DFT results

| Crystal | Symmetry | Theory | Result | measured |
|---|---|---|---|---|
| triclinic Sc2Se3 | P-1, no. 2 | r2SCAN | computed electronic band gap 1.15 eV | Sc2Se3 (Fddd): band gap = 2.13 eV |
| tetragonal GdCu2Sn2 | P4/nmm, no. 129 | r2SCAN | average Bader volume of Gd 19.7 Å3; average Bader volume of Cu 16.7 Å3; average Bader volume of Sn 24.5 Å3 | - |
| Sr3Ag2Au9 | Immm | r2SCAN | volume per atom 22.4 A^3/atom | - |
| tetragonal Sr2CuO2Br2 | I4/mmm, no. 139 | r²SCAN+rVV10 | energy offset ΔE to the next same-spin valence band 0.68 eV | - |
| monoclinic MgWO4 | C2/c, no. 15 | r2SCAN | average Bader volume of Mg 5.3 Å3; average Bader volume of W 8.9 Å3; average Bader volume of O 13.5 Å3 | - |
| tetragonal HfMoIr6 | P4/mmm, no. 123 | r2SCAN | imaginary part of the interband dielectric function at 0.5 eV 21; imaginary part of the interband dielectric function at 0.75 eV 36; imaginary part of the interband dielectric function at 1 eV 45; imaginary part of the interband dielectric function at 1.25 eV 49; imaginary part of the interband dielectric function at 1.5 eV 42; imaginary part of the interband dielectric function at 2 eV 44 | - |
| hexagonal Sc2MnNi3 | P63/mmc, no. 194 | r2SCAN | volume per atom 14.2 A^3/atom | - |
| rhombohedral Sc2TlP | R-3m, no. 166 | r2SCAN | volume per atom 22.0 A^3/atom | - |
| monoclinic Ba3PtZn3 | C2/m, no. 12 | r2SCAN | ρλ figure of merit along the worst transport axis 39.8 ×10⁻¹⁶ Ω m² | - |
| triclinic Zr6ZnO | P-1, no. 2 | r2SCAN | second-order elastic constant C24 26.7 GPa; second-order elastic constant C25 -1.6 GPa; second-order elastic constant C26 -2.7 GPa; second-order elastic constant C34 4.4 GPa; second-order elastic constant C35 -11.4 GPa; second-order elastic constant C36 7.3 GPa | - |
| tetragonal SrTiRh | P4/nmm, no. 129 | r2SCAN | average net Bader charge per Sr atom 1.21 e; average net Bader charge per Ti atom 1.24 e; average net Bader charge per Rh atom -2.45 e | - |
| cubic Y3Ni6Ge2 | Im-3m, no. 229 | r2SCAN | shortest Ni–Ge distance 2.44 angstrom; shortest Y–Ni distance 2.79 angstrom | - |